Simulation summary

marcasite-type OsSb2 (temperature: 300) was studied in Boltzmann equation in PET-MAD, on a structure that the potential relaxed and DFT didn't, where its off-diagonal fraction κ_OD/κ_L at 300 K (phonon Boltzmann transport, MLFF) equals 0.0 %, its fractional four-phonon scattering rate Γ_4/Γ_tot of heat-carrying phonons at 300 K from the Boltzmann transport equation (BTE) using an ML interatomic potential equals 7 % and its phonon mean free path at which the normalized cumulative κ_L reaches 0.5 (BTE with an MLFF, T = 300 K) equals 70.3 nm.

Cr3Al2Si4 (C2, no. 5) was studied in DFT (r2SCAN), where its maximum on-site magnetic moment equals 1.07 μB, its μ_0M equals 0.21 T, its spin polarization ratio at the Fermi energy (absolute value) equals 100 % and its energy advantage of parallel spin alignment over the best alternative arrangement equals 10 meV per magnetic atom.

LiTiIn4 (Pmmm, no. 47) was studied in DFT (r2SCAN), where its magnetic moment equals 0.00 Bohr magnetons per atom.

KNO (P2_1/m, no. 11) was studied in DFT (r2SCAN) (remark: without LO-TO splitting), where its highest Γ-point phonon frequency equals 1332 cm⁻¹.

ordered Rb0.5K0.5N3 (P4/nbm, no. 125) was studied in hybrid DFT (HSE06), where its calculated bandgap energy equals 5.44 eV.

In3Se2Cl5 (P3, no. 143) was studied in HSE06+D3, where its calculated bandgap energy equals 3.16 eV.

PbBi2O4 (C2/c, no. 15) (element: Bi) was studied in DFT (PBE), where its main component V_zz of the bismuth EFG tensor equals -44.93 10²¹ V/m², its field-gradient asymmetry (V_xx − V_yy)/V_zz at the Bi nucleus equals 0.52, its ²⁰⁹Bi quadrupole coupling constant equals 458.5 MHz and its highest nuclear quadrupole resonance frequency of ²⁰⁹Bi equals 74.7 MHz.

Within hybrid DFT (HSE06), Na5AuBi2 (P-6m2, no. 187) is found to have a calculated bandgap energy of 0.00 eV.

SiPCl (Pnnm) was studied in an independent-particle absorption spectrum (r2SCAN+D4, shifted to HSE06's gap), where its ion-clamped dielectric constant within the independent-particle approximation (IPA) equals 5.41, its variation of the optical absorption onset with polarisation equals 0.15 eV and its calculated energy of the absorption threshold above the fundamental gap equals 0.45 eV.

KBaNb2O6 (P4/mmm, no. 123) was studied in DFT (r2SCAN), where its density equals 5.73 g cm⁻³, its signed distance to the hull of all other phases (positive above) equals -3 meV atom⁻¹, its cohesive energy E_c equals 6.26 eV atom⁻¹ and its DOS at the Fermi level equals 0.19 per eV per atom.

ordered PbBr0.5Cl1.5 (Pmn2_1, no. 31) was studied in r2SCAN+rVV10, where its dn_avg/dP equals 31.56 10⁻³ per GPa, its max. stress optical coefficient (SOC) equals 24.5 per TPa, its max. AOFM for longitudinal acoustic waves equals 71.14 10⁻¹⁵ s³/kg and its largest Brillouin scattering figure of merit n⁷p²/ρv equals 970 10⁻⁹ m² s/kg.

Bi2I5Cl (Cm) was studied in r2SCAN+rVV10, where its Fröhlich polaron coupling constant α_e of conduction-band electrons equals 2.10, its E_b of the large electron polaron equals 32.6 meV, its mean longitudinal optical phonon energy ħω_LO equals 15 meV and its total (electronic + ionic) dielectric constant used for polaron modeling equals 44.1.

Rb2TlSbO3 (P2_13, no. 198) was studied in DFT (r2SCAN), where its calculated minimum direct energy gap equals 2.29 eV.

Within r2SCAN with independent particles and G0W0's gap, ordered GeTe0.5Se0.5 (P6_3mc, no. 186) is found to have an ion-clamped dielectric constant within the independent-particle approximation (IPA) of 18.60, a variation of the optical absorption onset with polarisation of 0.01 eV and a theoretical maximum solar cell efficiency for a film 500 nm thick of 6.5 %.

Mg2RuRh (Fm-3m, no. 225) (wavelength: 633, thickness: 10) was studied in DFT (PBEsol), where its b* value equals 2, its chroma C* equals 13, its flat-surface solar absorptance equals 27 %, its daylight transmittance at a film thickness of 10 nm equals 46 %, its width of the photon-energy interval showing hyperbolic behaviour equals 0.00 eV and its polarization-dependent reflectance difference (633 nm) equals 0 points.

Within hybrid DFT (HSE06), Rb2NaY(BO3)2 (P-3m1) is found to have an atomic volume of 14.0 Å3/atom.